Calculated properties

According to DFT-r2SCAN, an In atom (bonded to 5 O; 3.08 Å from the defect) at an O vacancy (charge +2; the missing O was bonded to 3 In and 1 Ga; nearest metals Ga at 2.1 Å, In at 2.4 Å, In at 2.4 Å, In at 2.6 Å and In at 3.1 Å) in a-InGaZnO₄ at a low density of 5.53 g/cm³ (remark: not checked against measurements; a learned potential made the glass; without the cell's charged background, about 0.2 eV higher per unit of positive charge; with the core hole its sign may differ) has an initial-state indium 1s core-electron binding energy minus its mean value in the film without defects of -0.17 eV and an In 1s binding energy shift in the initial-state approximation, relative to the same atom without the defect of 0.11 eV.